{"formula": "B₂AsN", "sg": "P4̄m2", "xc": "PBEsol0", "mixing energy relative to BN and BAs in the F4̄3m structure [meV atom⁻¹]": 767.4}